Calculated properties

GeO4Ti [I-4m2], biaxial ε∥ = -1.2%, (110) plane | optB88-vdW | elastic strain energy: 2.460 meV/atom | direction-averaged in-plane stress σip (positive for tension): -2.930 GPa
ordered Hf0.2Zr0.8Se2 [P-3m1], under uniaxial strain of +2% in the [11-20] direction | rVV10 | elastic strain energy: 3.102 meV/atom | tension-positive uniaxial stress: 1.888 GPa
ordered Ge0.75Si0.25 [Pmma], biaxial ε∥ = -1.5%, (010) plane | Tersoff (force field) | elastic strain energy: 5.875 meV/atom | direction-averaged in-plane stress σip (positive for tension): -2.927 GPa
ordered Ta0.5Nb0.5Bi [Pmm2], biaxial ε∥ = +2%, (010) plane | N12 (remark: doubtful) | elastic strain energy: 6.594 meV/atom
cubic BAs [F-43m], +1% uniaxial strain along [001] | GFN1-xTB (tight binding) | elastic strain energy: 1.018 meV/atom | tension-positive uniaxial stress: 2.482 GPa
CuGaMg2Se4 [I-42m], under uniaxial strain of +1.6% in the [110] direction | DFT (PBEsol) | elastic strain energy: 1.153 meV/atom | tension-positive uniaxial stress: 0.965 GPa
LuSe4Ta [P2/c], under uniaxial strain of -1% in the [010] direction | DFT (PBEsol) | elastic strain energy: 0.530 meV/atom | tension-positive uniaxial stress: -0.724 GPa
CuInSSe [I2_12_12_1], -2.25% strain along [001], no Poisson relaxation | DFT (PBEsol) | elastic strain energy: 3.218 meV/atom | tension-positive uniaxial stress: -2.077 GPa